First-principles data

the Sr₂₃SiO₂₄ (110) surface in Amm2 was studied in r2SCAN, where its ionisation energy equals 2.8 eV.